Computed values

HfO2:(Sr,W) in the polar Pca2₁ phase, on 6.25% and 6.25% of cation sites respectively, stress-free, one quasi-random Hf28Sr2W2O64 cell, uniform polarization reversal with oxygen crossing the cation planes, through Pbcm; r2SCAN meta-GGA (remark: the same calculation in r2SCAN+rVV10 missed its lab check; real films switch at far lower fields); forward intrinsic coercive field (maximum-slope estimate from the switching path): 18.8 MV/cm; E_c,int from the path's maximum slope, backward direction: 17.9 MV/cm
polar orthorhombic (Pca21) Hf0.5Zr0.5O2 with Al on 6.25% of the cation sites and Ta on 6.25% of the cation sites, (001) film at -2% biaxial strain, one quasi-random Hf14Zr14Al2Ta2O64 cell, uniform polarization reversal through the tetragonal structure; r2SCAN meta-GGA (remark: the same calculation in r2SCAN+rVV10 missed its lab check; the tetragonal structure is distorted; real films switch at far lower fields); forward intrinsic coercive field (maximum-slope estimate from the switching path): 15.2 MV/cm; E_c,int from the path's maximum slope, backward direction: 18.1 MV/cm